Calculated properties

Task: estimate the HSE06 result for Ga substituting for Mn in a sheet of VMn3Te8 (1 in 9).
Answer: workfunction 5.31 eV